DFT results

The reaction [C4H10O3P]H* + Hf(NEtMe)4 → [C4H10O3P]Hf(NEtMe)3* + HNEtMe (Hf(NEtMe)4 = tetrakis(ethylmethylamido)hafnium) at a full inhibitor layer of butylphosphonic acid (bound by BuPO3H2 → PC4H10O3* + ½ H2; 5.7 per nm²), less one molecule per cell, on bare Ru(0001) surface (1.57 nm² supercell) was studied in r2SCAN+rVV10 (remark: not checked against measurements; a chelated product may be lower; a product has no bond to the surface, and might desorb; the reference layer relaxed to a lower form), where its adsorbed-product state energy with respect to the isolated reactants equals -1.24 eV.